Simulation summary

Within r2SCAN+rVV10, SnTe5 [C2/m] is found to have an average Bader volume of Sn of 21.1 Å^3 and an average Bader volume of Te of 35.5 Å^3. AgRhIO6 [P-31c] was studied in r2SCAN meta-GGA, where its average Bader volume of Ag equals 16.6 Å^3, its average Bader volume of Rh equals 11.3 Å^3, its average Bader volume of I equals 9.3 Å^3 and its average Bader volume of O equals 12.8 Å^3. Within r2SCAN+rVV10, CaC [C2/m] is found to have an average Bader volume of Ca of 20.0 Å^3 and an average Bader volume of C of 18.6 Å^3. Within r2SCAN meta-GGA, inverse perovskite Sc3InN is found to have an average Bader volume of Sc of 11.9 Å^3, an average Bader volume of In of 37.9 Å^3 and an average Bader volume of N of 14.9 Å^3. MgPd6As2 [C2/m] was studied in r2SCAN meta-GGA, where its average Bader volume of Mg equals 5.4 Å^3, its average Bader volume of Pd equals 17.1 Å^3 and its average Bader volume of As equals 15.6 Å^3. Sc5Ga4 [C2/m] was studied in r2SCAN meta-GGA, where its average Bader volume of Sc equals 13.3 Å^3 and its average Bader volume of Ga equals 29.2 Å^3. Ti3CSb [Cmcm] was studied in r2SCAN meta-GGA, where its average Bader volume of Ti equals 11.2 Å^3, its average Bader volume of C equals 14.2 Å^3 and its average Bader volume of Sb equals 28.7 Å^3. Within r2SCAN meta-GGA, Y2MgZn16 [R3m] is found to have an average Bader volume of Y of 16.6 Å^3, an average Bader volume of Mg of 6.0 Å^3 and an average Bader volume of Zn of 16.2 Å^3. Within r2SCAN+U, Ca3Co2O7 [Cc] is found to have an average Bader volume of Ca of 11.3 Å^3, an average Bader volume of Co of 6.8 Å^3 and an average Bader volume of O of 12.3 Å^3. Within r2SCAN meta-GGA, Cu2HgMnSe4 [I-42m] is found to have an average Bader volume of Cu of 14.7 Å^3, an average Bader volume of Hg of 25.9 Å^3, an average Bader volume of Mn of 14.3 Å^3 and an average Bader volume of Se of 28.8 Å^3. K3Ba2NpO6 [C2/m] was studied in r2SCAN+U, where its average Bader volume of K equals 20.6 Å^3, its average Bader volume of Ba equals 25.0 Å^3, its average Bader volume of Np equals 15.5 Å^3 and its average Bader volume of O equals 17.2 Å^3. Within r2SCAN meta-GGA, Fr5IrO6 [C2/m] is found to have an average Bader volume of Fr of 36.2 Å^3, an average Bader volume of Ir of 10.6 Å^3 and an average Bader volume of O of 15.0 Å^3. TlFeNpO6 [P-31c] was studied in r2SCAN+U, where its average Bader volume of Tl equals 15.9 Å^3, its average Bader volume of Fe equals 7.7 Å^3, its average Bader volume of Np equals 14.0 Å^3 and its average Bader volume of O equals 13.4 Å^3. Within r2SCAN+rVV10, RhGeTe4 [Cmc21] is found to have an average Bader volume of Rh of 18.2 Å^3, an average Bader volume of Ge of 18.6 Å^3 and an average Bader volume of Te of 33.3 Å^3. Within r2SCAN meta-GGA, AgAsO3 [C2/c] is found to have an average Bader volume of Ag of 18.4 Å^3, an average Bader volume of As of 8.4 Å^3 and an average Bader volume of O of 14.9 Å^3. Ba2Pd3PtGa4 [P-4m2] was studied in r2SCAN meta-GGA, where its average Bader volume of Ba equals 24.8 Å^3, its average Bader volume of Pd equals 23.2 Å^3, its average Bader volume of Pt equals 24.7 Å^3 and its average Bader volume of Ga equals 17.1 Å^3. Within r2SCAN+rVV10, BaCaSe2 [P4/nmm] is found to have an average Bader volume of Ba of 26.8 Å^3, an average Bader volume of Ca of 15.2 Å^3 and an average Bader volume of Se of 41.7 Å^3. Within r2SCAN meta-GGA, Pd4Pt4In [I4/mmm] is found to have an average Bader volume of Pd of 14.8 Å^3, an average Bader volume of Pt of 16.7 Å^3 and an average Bader volume of In of 13.4 Å^3. Mg2HfVO6 [P1] was studied in r2SCAN+U, where its average Bader volume of Mg equals 4.7 Å^3, its average Bader volume of Hf equals 10.0 Å^3, its average Bader volume of V equals 7.0 Å^3 and its average Bader volume of O equals 13.3 Å^3. Within r2SCAN+rVV10, C16H17N3O3 [P-1] is found to have an average Bader volume of C of 10.7 Å^3, an average Bader volume of H of 6.6 Å^3, an average Bader volume of O of 15.9 Å^3 and an average Bader volume of N of 9.6 Å^3. Ba3P4 [Fdd2] was studied in r2SCAN+rVV10, where its average Bader volume of Ba equals 28.3 Å^3 and its average Bader volume of P equals 31.0 Å^3. CsAuPSe2S [C2/m] was studied in r2SCAN+rVV10, where its average Bader volume of Cs equals 35.9 Å^3, its average Bader volume of Au equals 31.1 Å^3, its average Bader volume of P equals 13.1 Å^3, its average Bader volume of Se equals 30.1 Å^3 and its average Bader volume of S equals 33.5 Å^3. Within r2SCAN meta-GGA, TiWMn2 [P4/mmm] is found to have an average Bader volume of Ti of 9.2 Å^3, an average Bader volume of W of 16.7 Å^3 and an average Bader volume of Mn of 13.1 Å^3. Within r2SCAN meta-GGA, Zr4Ni [C2/m] is found to have an average Bader volume of Zr of 20.4 Å^3 and an average Bader volume of Ni of 20.6 Å^3. RbMoO2(AsO4) [Fddd] was studied in r2SCAN meta-GGA, where its average Bader volume of Rb equals 26.8 Å^3, its average Bader volume of Mo equals 9.2 Å^3, its average Bader volume of As equals 7.6 Å^3 and its average Bader volume of O equals 15.9 Å^3. Within r2SCAN+U, Fe11Ti5O24 [P1] is found to have an average Bader volume of Fe of 8.5 Å^3, an average Bader volume of Ti of 6.9 Å^3 and an average Bader volume of O of 12.0 Å^3. Within r2SCAN+U, Cu7Mn11O24 [P1] is found to have an average Bader volume of Cu of 11.8 Å^3, an average Bader volume of Mn of 7.4 Å^3 and an average Bader volume of O of 11.5 Å^3. NpCl3F [C2/m] was studied in r2SCAN+rVV10, where its average Bader volume of Np equals 17.6 Å^3, its average Bader volume of Cl equals 27.5 Å^3 and its average Bader volume of F equals 16.5 Å^3. CaPb2US6 [P21/c] was studied in r2SCAN+rVV10, where its average Bader volume of Ca equals 13.2 Å^3, its average Bader volume of Pb equals 24.2 Å^3, its average Bader volume of U equals 17.2 Å^3 and its average Bader volume of S equals 28.9 Å^3. Ca2B8O15 [P-1] was studied in r2SCAN meta-GGA, where its average Bader volume of Ca equals 12.1 Å^3, its average Bader volume of B equals 1.4 Å^3 and its average Bader volume of O equals 14.7 Å^3. CdTcCl6 [P-31m] was studied in r2SCAN+rVV10, where its average Bader volume of Cd equals 16.5 Å^3, its average Bader volume of Tc equals 12.3 Å^3 and its average Bader volume of Cl equals 29.6 Å^3. Sc3PdGe3 [C2/m] was studied in r2SCAN meta-GGA, where its average Bader volume of Sc equals 11.9 Å^3, its average Bader volume of Pd equals 20.8 Å^3 and its average Bader volume of Ge equals 24.2 Å^3.